Calculations on the reaction Hf(NMe3)* + NMe3(g) → Hf(NMe3)2* at a top Hf atom (originally bonded to 4 O and 3 Cl) on chlorinated (-111)-oriented slab of monoclinic HfO2 with 9.2 × 10¹⁴ chlorine atoms per cm² (1.31 nm² slab cell) with ωB97M-V//r2SCAN+rVV10 (remark: not checked against measurements; a state may be metastable; includes the strain of a crowded layer; may include a rearrangement of the surface) yield a reaction energy of the ligand uptake step of -0.73 eV.
With rev-vdW-DF2//r2SCAN+rVV10, we obtain for the reaction HfCl3* + F* + HCl(g) → HfCl4* + HF(g) at a top Hf atom (originally bonded to 6 F) on HfF4 in amorphous form (1.39 nm² slab cell) (remark: not checked against measurements; a state may be metastable; one site of one small amorphous model) a reaction energy of the ligand uptake step of 0.73 eV.
Calculations on the reaction Zr(C2H5)3* + F* + Zn(C2H5)2(g) → Zr(C2H5)4* + ZnF(C2H5)(g) at a top Zr atom (originally bonded to already come out onto the surface, 6.4 Å from its site, and has 6 F) on fluorinated monoclinic ZrO2(-111), with 18.0 F per nm² (in a rebuilt form of the surface, 1.33 nm² cell) with ωB97M-V//r2SCAN+rVV10 (remark: not checked against measurements; includes a rearrangement of the surface; the surface has many rebuilt forms, and lower ones may exist; the surface is metastable, as it has a lower form) yield a reaction energy of the ligand uptake step of 1.61 eV.
With RPBE//r2SCAN+rVV10, we obtain for the reaction Cu(hfac)* + PMe3(g) → Cu(hfac)(PMe3)* at the added Cu atom (originally bonded to 3 Cu) on Cu(111) with a single adatom (1.37 nm² slab cell) (remark: not checked against measurements; a state may be metastable) a reaction energy of the ligand uptake step of -0.35 eV.